{"formula": "nitinol austenite", "xc": "revPBE", "incompressibility [GPa]": 152, "experiment": "bulk modulus = 140 GPa (B2)"}